DFT results

crystal, space group, case, theory, remark, "initial-state Hf 4f BE shift vs. pristine bulk (one atom, 3.0 Å from defect center) [eV]", "initial-state Hf 4f BE shift vs. pristine bulk (one atom, 4.5 Å from defect center) [eV]", "initial-state Hf 4f BE shift vs. pristine bulk (one atom, 4.6 Å from defect center) [eV]"
monoclinic hafnium oxide, "P2₁/c, monoclinic", "Si–W defect pair (Si_Hf–W_Hf), charge state +2", r²SCAN, "such values missed their lab check, which had only other elements", 0.66, 0.66, 0.29